First-principles data

[r2SCAN] KGdHfO4 (Cmcm): formation energy from the elements = -3.36 eV/atom
[r2SCAN] RbK2PrV2O8 (P-3m1) (remark: 4f moments left out): magnetic moment per atom = 0.00 μB per atom
[r2SCAN] β-UO2(SO4) (P21/c): magnetic moment per atom = 0.00 μB per atom
[r²SCAN+rVV10] MgAl6As4Se4 (I-42m): K0 = 54 GPa
[r2SCAN] ordered Hf0.75Ti0.25N (R-3m): elastic shear modulus = 175 GPa, E = 434 GPa
[r2SCAN] LaNiSn3 (Cmmm): cell volume per atom = 24.4 Å³/atom
[HSE06] KNbTeO6 (Ima2): calculated Eg (direct) = 4.57 eV, density = 4.35 g cm⁻³, formation energy with respect to competing phases = -72 meV/atom
[PBEsol] C54 TiGe2 (Fddd), (100) surface: surface energy σ = 1.54 J m⁻²
[r2SCAN] ordered Sr0.5Ca1.5NF(010) (P2/c): ionisation potential from a semi-local functional = 1.79 eV, semilocal electron affinity χ = E_vac − EC = -0.48 eV
[r²SCANh] ZnSc2Se4 (Pnma): magnetic moment per atom = 0.00 μB per atom
[r2SCAN] CeCu4Ag (F-43m), (111) surface: r2SCAN molecular adsorption energy of CH4 = -0.24 eV
[r²SCAN+U] Mg8CdMo15O32 (Cm): largest atomic magnetic moment = 1.74 μB, net magnetization = 0.03 T, lowest energy among non-FM spin configurations, referenced to FM = -196 meV per magnetic atom
[PBEsol] Zr3Ta3C (Fd-3m): K0 = 162 GPa
[r²SCAN+rVV10] CsGaSb2 (P42/mnm): formation energy from the elements = -0.46 eV/atom
[r2SCAN] NiPd2Pt2 (I4/mmm): cell volume per atom = 14.3 Å³/atom
[r2SCAN] AlZr3Ti5WO20 (P1): K0 = 189 GPa
[G₀W₀@r²SCAN (with r²SCAN's spin-orbit coupling added)] Ba2HfSnO6 (Fm-3m): calculated G0W0+SOC direct band gap = 6.35 eV, lowest direct bandgap relative to the fundamental bandgap (one-shot GW with spin-orbit interaction) = 0.00 eV
[HSEsol] Cs12Ag6Bi5AuCl36 (P-1): calculated electronic band gap = 1.04 eV
[r²SCAN+U] MgV3O8 (P21/c): formation energy of a surface O vacancy = 3.41 eV
[r²SCAN+rVV10] La2RuIr3(0001) (P-3m1): surface energy σ = 1.87 J m⁻²
[HSE06] GaTeI (Pnnm): calculated electronic band gap = 2.35 eV
[r²SCAN+rVV10] NiNbF8 (P2/c) (remark: the magnetic order is undecided): magnetic moment per atom = 0.10 μB per atom
[r²SCAN+rVV10] K5TlBi4Se2S8 (R-3m): cell volume per atom = 27.1 Å³/atom
[r2SCAN] MgMnAl4Te8 (P-4) (remark: the magnetic order is undecided): magnetic moment per atom = 0.36 μB per atom
[r²SCAN+U ΔSCF, scaled to measurement] ordered Sr0.25Ca0.75Lu2O4 (P-4m2): estimated energy of the first Ce³⁺ 4f–5d absorption band = 3.53 eV
[r2SCAN] Ta3Sn (P4/nmm): K0 = 166 GPa
[r2SCAN] Fe6CoGe (R-3m): largest atomic magnetic moment = 2.93 μB, net magnetization = 2.18 T, magnitude of the spin polarisation of the Fermi-level density of states = 37 %, lowest energy among non-FM spin configurations, referenced to FM = 47 meV per magnetic atom
[r2SCAN] Hf2V2Si3(21-1) (P21/c): surface energy σ = 2.17 J m⁻²
[r2SCAN] Ti2RuO6 (Cmmm): cell volume per atom = 10.5 Å³/atom
[DD-RSH-CAM with spin-orbit coupling] Zn3Be4O7 (P63): calculated smallest vertical gap relative to the band gap Eg, both from DD-RSH-CAM = 0.00 eV
[r²SCAN+rVV10] Lu4Pd3 (I4/mmm), (107) surface: surface energy σ = 1.37 J m⁻²
[r2SCAN] Ca3PtO6 (R-3): cell volume per atom = 13.9 Å³/atom